| Crystal | Space group | Case | Theory | Substitution energy [eV] |
|---|---|---|---|---|
| AsLa₆Sb₂Te₃ | P1̄, #2 | substitutional yttrium impurity at the lanthanum site (next to 2 As, 1 Sb and 3 Te), sublattice concentration 1/18 | hybrid DFT (HSE06) | 0.51 |